First-principles data

[rVV10] ordered Hf0.25Zr0.75S1.5Se0.5 (P1), neutral lithium interstitial defect (Li_i), 24-atom simulation cell, with respect to the elemental phases (remark: doubtful: it relaxed to a cell whose proportions differ from the given one's by over 8%): E_form = -1.8 eV
[r²SCAN+rVV10] Hf10In3Sb3 (P-62m), neutral C interstitial, 32-atom cell, from the pure elements: E_form = -2.8 eV
[mBEEF] intermetallic Mg7In4Sn (P-3m1), neutral indium-site vacancy (V_In) (site 1 of 2), 48-atom simulation cell, with respect to the elemental phases (remark: doubtful: it includes the strain energy of another functional's geometry): E_form = 1.1 eV
[r²SCAN+rVV10] intermetallic NbWCo4 (P-3m1), neutral oxygen interstitial defect (O_i), 36-atom simulation cell, with respect to the elemental phases (remark: doubtful: it includes the strain energy of another functional's geometry): E_form = -1.5 eV
[r²SCAN+SOC] Ga3Al3NAs5 (Pm), neutral aluminum-on-arsenic antisite defect (Al_As) (site 1 of 5), 24-atom simulation cell, with respect to the elemental phases (remark: doubtful: it includes the strain energy of another functional's geometry): E_form = 3.4 eV
[DFT (PBEsol)] intermetallic Ca2Pt3Cu (R-3m), neutral copper-on-calcium antisite defect (Cu_Ca), 24-atom simulation cell, with respect to the elemental phases: E_form = 2.3 eV
[DFT (r2SCAN)] In2Al2N3P (Pm), neutral P interstitial, 32-atom cell, from the pure elements: E_form = 2.9 eV
[SevenNet-0 (machine-learned potential)] La8AsTe4S3 (R-3m), neutral arsenic-on-sulfur antisite defect (As_S), 32-atom simulation cell, with respect to the elemental phases: E_form = 0.9 eV
[DFT (PBEsol)] Hf3VO8 (C2/m), neutral O vacancy (site 3 of 3), 36-atom cell, from the pure elements: E_form = 5.1 eV
[DFT (PBEsol)] BaFeCoP2 (barium iron cobalt phosphide) (I-4m2), neutral barium-site vacancy (V_Ba), 25-atom simulation cell, with respect to the elemental phases: E_form = 2.6 eV
[DFT (PBEsol)] intermetallic La2AgBi (P4/mmm), neutral silver-on-lanthanum antisite defect (Ag_La), 32-atom simulation cell, with respect to the elemental phases: E_form = 1.4 eV
[hybrid DFT (HSE06)] In3AlNP3 (Cm), neutral aluminum-on-indium antisite defect (Al_In) (site 2 of 6), 48-atom simulation cell, with respect to the elemental phases (remark: doubtful: it includes the strain energy of another functional's geometry): E_form = -1.1 eV
[DFT (PBEsol)] intermetallic Ba3Ru4Ga4 (I-42m), neutral oxygen interstitial defect (O_i), 33-atom simulation cell, with respect to the elemental phases: E_form = -2.6 eV
[r²SCAN+rVV10] PbFe2P4O14 (P-1), neutral oxygen-site vacancy (V_O) (site 5 of 7), 42-atom simulation cell, with respect to the elemental phases (remark: not the ground state): E_form = 4.5 eV
[hybrid DFT (HSE06)] intermetallic Au3In4Sn2 (I-4m2), neutral gold-site vacancy (V_Au) (next to 4 In and 4 Sn), 45-atom simulation cell, with respect to the elemental phases (remark: doubtful: it includes the strain energy of another functional's geometry): E_form = 1.0 eV
[r²SCAN+rVV10] intermetallic ScCoNiGa (F-43m), neutral scandium-on-cobalt antisite defect (Sc_Co), 32-atom simulation cell, with respect to the elemental phases: E_form = 0.9 eV
[TM] In5GaAl2As8 (Pm), neutral In vacancy (site 5 of 5), 32-atom cell, from the pure elements (remark: doubtful: it includes the strain energy of another functional's geometry): E_form = 3.1 eV
[r²SCAN+rVV10] RuIr3 (P4/mmm), neutral Ir vacancy (next to 12 Ir), 32-atom cell, Ir-rich: E_form = 1.8 eV
[MACE-MPA-0 (machine-learned potential)] intermetallic Y3ZnAl2 (P4/mmm), neutral zinc-site vacancy (V_Zn), 24-atom simulation cell, with respect to the elemental phases: E_form = 1.3 eV
[r²SCAN+rVV10] Y2CoNiB2N2 (P-4m2), neutral yttrium-site vacancy (V_Y), 32-atom simulation cell, with respect to the elemental phases: E_form = 4.9 eV
[PET-OMat-S (machine-learned potential)] ordered Ga0.25Al0.75N (Cc), neutral nitrogen-site vacancy (V_N) (site 4 of 4), 32-atom simulation cell, with respect to the elemental phases: E_form = 4.0 eV
[MACE-MPA-0+D3(BJ) (machine-learned potential)] ordered Hf0.75Zr0.25S0.5Se1.5, neutral selenium-site vacancy (V_Se) (site 6 of 6) in a sheet, 36-atom simulation cell, with respect to the elemental phases: E_form = 2.7 eV
[DFT (r2SCAN)] intermetallic LaAg2Al3 (P6/mmm), neutral silver-site vacancy (V_Ag), 36-atom simulation cell, with respect to the elemental phases: E_form = 0.7 eV
[DFT (LDA)] Re3SnS4Te4 (R3m), neutral tin-on-tellurium antisite defect (Sn_Te) (next to 2 Re and 1 Sn), 24-atom simulation cell, with respect to the elemental phases (remark: doubtful: it includes the strain energy of another functional's geometry): E_form = 0.8 eV
[TM] intermetallic Ca2HfIr3 (P63/mmc), neutral hafnium-on-iridium antisite defect (Hf_Ir), 36-atom simulation cell, with respect to the elemental phases (remark: doubtful: it includes the strain energy of another functional's geometry): E_form = 1.5 eV
[hybrid DFT (HSE06)] NaBa2Ta3O9 (P-3m1), neutral Ba interstitial, 30-atom cell, from the pure elements (remark: doubtful: it includes the strain energy of another functional's geometry): E_form = 10.5 eV
[r²SCAN+SOC] AuNiSb (gold nickel antimonide) (F-43m), neutral boron interstitial defect (B_i), 24-atom simulation cell, with respect to the elemental phases: E_form = 2.0 eV
[r²SCAN+SOC] LaRhPdSi2 (I-4m2), neutral Rh-on-Si antisite, 25-atom cell, from the pure elements (remark: doubtful: it includes the strain energy of another functional's geometry): E_form = 0.8 eV
[r²SCAN+rVV10] Mg2Ni3B (R-3m), neutral B-on-Ni antisite, 24-atom cell, from the pure elements (remark: doubtful: it includes the strain energy of another functional's geometry): E_form = 0.9 eV
[PET-OMat-S (machine-learned potential)] Pb2Sn4Se5Te (P3m1), neutral Se vacancy (site 4 of 5), 36-atom cell, from the pure elements: E_form = 2.0 eV
[DFT (PBEsol)] Cs2AuCdO (cesium gold cadmium oxide) (P-1), neutral gold-on-cadmium antisite defect (Au_Cd), 30-atom simulation cell, with respect to the elemental phases: E_form = 0.4 eV
[PET-MAD-S 1.6 (machine-learned potential)] Zr2Mo3Si4 (zirconium molybdenum silicide) (P21/c), neutral molybdenum-site vacancy (V_Mo) (14-fold site), 36-atom simulation cell, with respect to the elemental phases: E_form = 2.3 eV